Q: What does a search for hops corrected in HSE06 (with a learned potential, which alone relaxed some or all structures) give for cubic Li₃YN₂ (Ia3̄, #206) (ion: Li, by: vacancy, directions: 3)?
A: The migration barrier for Li by vacancies in all three directions, by HSE06 is 0.08 eV.